Computed values

Within GGA-PBEsol, the (10-10) surface of NbMo2 (P-3m1) (10.5 Å film) (remark: doubtful: the cells may differ in a second way, such as a distortion that only some of them made, so their differences needn't come from the stated change) is found to have a density of states N(E) averaged over approximately EF ± 0.2 eV of 1.046 states/eV per atom.

ordered Sc2In0.5Ga0.5 (P-6m2, #187) was studied in GGA-PBEsol, where its density of states N(E) averaged over approximately EF ± 0.2 eV equals 1.335 states/eV per atom.

A (001) film of Ni2Cu3 (about 12 Å thick ({110} on the underlying cubic axes), with Rh for the outermost Cu) was studied in GGA-PBEsol, where its density of states N(E) averaged over approximately EF ± 0.2 eV equals 1.223 states/eV per atom, its spin polarisation of the electronic states near the Fermi level equals -21.66 % and its maximum spin magnetic moment on a single atom equals 0.508 Bohr magnetons.

The (110) facet of Al2NiCo (P4/mmm, #123) (6.0 Å film) was studied in GGA-PBEsol (remark: doubtful), where its density of states N(E) averaged over approximately EF ± 0.2 eV equals 0.634 states/eV per atom.

An atomically thin sheet of NbOSe (P6_3mc, #186) (1 layer) was studied in LDA (VWN), where its density of states N(E) averaged over approximately EF ± 0.2 eV equals 1.216 states/eV per atom.

Within GGA-PBE, the (0001) facet of In3Ni2 (P-3m1, #164) (5.4 Å film) is found to have a density of states N(E) averaged over approximately EF ± 0.2 eV of 0.712 states/eV per atom.

Within PBE+D3(BJ), the (110) facet of Heusler InCu2Lu (6.8 Å film) is found to have a density of states N(E) averaged over approximately EF ± 0.2 eV of 0.579 states/eV per atom.

Within GGA-PBEsol, the (001) facet of δ-HfN (4.5 Å film) is found to have a density of states N(E) averaged over approximately EF ± 0.2 eV of 0.473 states/eV per atom.

Within GGA-PBE, Ru2WZr3Si3 (Amm2, #38) is found to have a density of states N(E) averaged over approximately EF ± 0.2 eV of 0.383 states/eV per atom.

Within revPBE, the (101) facet of CoTa2 (I4/mcm, #140) (3.9 Å film) is found to have a density of states N(E) averaged over approximately EF ± 0.2 eV of 1.271 states/eV per atom.

Within rev-vdW-DF2, the (001) surface of rutile VO2 (P42/mnm) (5.7 Å film) is found to have a density of states N(E) averaged over approximately EF ± 0.2 eV of 0.510 states/eV per atom, a spin polarisation of the electronic states near the Fermi level of 96.53 % and a maximum spin magnetic moment on a single atom of 1.121 Bohr magnetons.

Within GGA-PBE, PdNiSi (P-62m) is found to have a density of states N(E) averaged over approximately EF ± 0.2 eV of 0.246 states/eV per atom.

Within RPBE, a (010) film of CoB (about 11 Å thick, with Al for the outermost B) is found to have a density of states N(E) averaged over approximately EF ± 0.2 eV of 0.639 states/eV per atom, a spin polarisation of the electronic states near the Fermi level of -14.65 % and a maximum spin magnetic moment on a single atom of 0.567 Bohr magnetons.

A (100) slab of CuNiCo (about 12 Å thick ({0001} on the underlying hexagonal axes), with Ru for the outermost Co) was studied in r²SCAN, where its density of states N(E) averaged over approximately EF ± 0.2 eV equals 0.737 states/eV per atom, its spin polarisation of the electronic states near the Fermi level equals -46.55 % and its maximum spin magnetic moment on a single atom equals 1.942 Bohr magnetons.

A (100) slab of Ag3Mg (about 8 Å thick, with Zn for the outermost Mg) was studied in LDA (remark: doubtful), where its density of states N(E) averaged over approximately EF ± 0.2 eV equals 0.343 states/eV per atom.

AlTi (Pmmm, #47) was studied in GGA-PBEsol, where its density of states N(E) averaged over approximately EF ± 0.2 eV equals 0.959 states/eV per atom.

IrYC2 (Amm2, #38) was studied in GGA-PBE, where its density of states N(E) averaged over approximately EF ± 0.2 eV equals 0.242 states/eV per atom and its ⟨vF⟩ equals 4.139 10⁵ m/s.

The (110) facet of ordered Ta0.5Nb0.5Ru (P4/mmm, #123) (10.7 Å film) was studied in rVV10 (remark: doubtful), where its density of states N(E) averaged over approximately EF ± 0.2 eV equals 0.969 states/eV per atom.

Within GGA-PBE, the (100) surface of D022-TiGa3 (I4/mmm) (5.6 Å film) is found to have a density of states N(E) averaged over approximately EF ± 0.2 eV of 0.823 states/eV per atom.

Mn3CdTe4 (P-3m1, #164) was studied in RPBE (remark: not the ground state), where its density of states N(E) averaged over approximately EF ± 0.2 eV equals 0.543 states/eV per atom, its spin polarisation of the electronic states near the Fermi level equals 24.18 % and its maximum spin magnetic moment on a single atom equals 4.175 Bohr magnetons.

Within GGA-PBE, a (101) slab of FeNi (about 10 Å thick ({111} on the underlying cubic axes), with Al for the outermost Fe) is found to have a density of states N(E) averaged over approximately EF ± 0.2 eV of 0.669 states/eV per atom, a spin polarisation of the electronic states near the Fermi level of -29.22 % and a maximum spin magnetic moment on a single atom of 2.624 Bohr magnetons.

Within LDA, α-Sn (remark: doubtful) is found to have a density of states N(E) averaged over approximately EF ± 0.2 eV of 0.029 states/eV per atom.

The (100) facet of TiSi (Cmmm, #65) (5.4 Å film) was studied in GGA-PBEsol (remark: doubtful), where its density of states N(E) averaged over approximately EF ± 0.2 eV equals 0.913 states/eV per atom.

Within GGA-PBEsol, the (001) facet of Co6Ru (C2/m, #12) (11.0 Å film) is found to have a density of states N(E) averaged over approximately EF ± 0.2 eV of 1.452 states/eV per atom, a spin polarisation of the electronic states near the Fermi level of -34.61 % and a maximum spin magnetic moment on a single atom of 1.818 Bohr magnetons.

Within LDA, the (001) facet of ZrGe (Fm-3m, #225) (16.2 Å film) is found to have a density of states N(E) averaged over approximately EF ± 0.2 eV of 0.212 states/eV per atom.

Within GGA-PBE, the (101) facet of BiLa2O2 (I4/mmm, #139) (11.6 Å film) is found to have a density of states N(E) averaged over approximately EF ± 0.2 eV of 0.128 states/eV per atom.

Within GGA-PBEsol, the (100) facet of PdFeZrSi2 (I-4m2, #119) (3.9 Å film) (remark: doubtful) is found to have a density of states N(E) averaged over approximately EF ± 0.2 eV of 0.791 states/eV per atom.

The (10-11) facet of mitrofanovite Pt3Te4 (R-3m, #166) (10.3 Å film) was studied in GGA-PBEsol, where its density of states N(E) averaged over approximately EF ± 0.2 eV equals 0.523 states/eV per atom.

Within GGA-PBEsol, the (110) facet of InYN2 (P4/mmm, #123) (7.1 Å film) is found to have a density of states N(E) averaged over approximately EF ± 0.2 eV of 0.075 states/eV per atom.

Within GGA-PBEsol, Hf4ZrC5 (C2/m) is found to have a density of states N(E) averaged over approximately EF ± 0.2 eV of 0.146 states/eV per atom.

Within GGA-PBE, the (100) facet of PdIr2 (I4/mmm, #139) (6.9 Å film) is found to have a density of states N(E) averaged over approximately EF ± 0.2 eV of 1.810 states/eV per atom.

The (11-20) surface of AgAl (P-6m2) (4.4 Å film) was studied in WC (remark: doubtful), where its density of states N(E) averaged over approximately EF ± 0.2 eV equals 0.507 states/eV per atom.